At the r2SCAN+rVV10 level, the short-circuited TiN(111)/Pca2_1-Hf₀.₅Zr₀.₅O₂(001)/TiN(111) heterostructure with each electrode terminated by its Ti plane (8 cation planes thick, ordered alloy, rock-salt TiN strained to fit the film, abrupt single-domain model, polarization counted from cubic fluorite, with Ta in place of all the outermost cations and 1/2 O added for each outermost cation at its top interface, polarized toward the top interface, at the interface that the polarization points away from) (remark: not checked against measurements) shows an areal density of Hf(film)–Ti(electrode) contacts of 13.9 per nm², a d_min(Hf_film–Ti_electrode) of 2.94 Å and an average Hf–Ti contact length (Hf in the film, Ti in the electrode) of 3.47 Å.